Calculated properties

formula	case	method	remark	difference in zero-point vibrational energy between the product and the separated reactants [eV]
dimer-reconstructed Si(100)-(2×1) surface with each dimer atom capped by one F	etch step (*Si)2GeF2 + F(g) → Ge-F-Si, with the radical bridging the two atoms whose bond has parted (F• breaking the Ge-Si back bond, from the Ge side; once the site has reacted with 1 F2; Ge in place of the reacting Si atom), cell area 1.18 nm²	r2SCAN+rVV10	its electronic state is in doubt; other bonds change too	0.05